DFT results

Within r2SCAN+U+rVV10, MnO3Pb in P2/c is found to have a states at the Fermi level per eV per atom of its element (Pb 6s) of 0.048, a states at the Fermi level per eV per atom of its element (Pb 6p) of 0.039, a states at the Fermi level per eV per atom of its element (Mn 3d) of 0.14 and a states at the Fermi level per eV per atom of its element (O 2p) of 0.092.